Task: estimate the vdW-DF-cx result for the (100) surface of In2Ga3As2Sb3 (space group Imm2) (8.6 Å film) (remark: doubtful: it includes the strain energy of another functional's geometry).
Answer: specific surface energy 0.6 J m⁻²

Q: What does r2SCAN meta-GGA give for an Ag dopant on a Mg site (AgMg) in MgY4Ga3 (space group #123) (substitution level 1/4)?
A: The a-axis lattice constant is 5.089 angstrom, the c is 7.233 angstrom, the average distance from the dopant site to its 8 nearest neighbors is 3.088 angstrom and the relative change in mean atomic volume is -0.510 %.

Task: estimate the r²SCAN+rVV10 result for Zr3PtRhPdAlIn2 (space group #6).
Answer: theoretical band-gap energy 0.0 eV

Q: What does DFT-LDA give for a RhNiP(100) slab (space group #129) (5.2 Å thick)?
A: The ionisation energy is 5.3 eV.

Q: What does DFT (PBEsol) give for Ni3Cu7 (space group C2/m)?
A: The formation energy per atom is 0.0 eV/atom.

Task: estimate the r2SCAN meta-GGA result for a Cr dopant on a Mn site (CrMn) (5-fold site) in Mn4N3 (space group #139) (substitution level 1/20).
Answer: a-axis lattice constant 4.164 angstrom, c 8.138 angstrom, average distance from the dopant site to its 5 nearest neighbors 2.060 angstrom and relative change in mean atomic volume -0.173 %

Q: What does SOGGA11 give for Zn2SnSe4 (space group P-42m)?
A: The formation energy per atom is -0.4 eV/atom.

Q: What does r²SCAN+rVV10 give for a MgMn2F6(0001) slab (space group #148) (5.1 Å thick)?
A: The ionisation energy is 6.4 eV.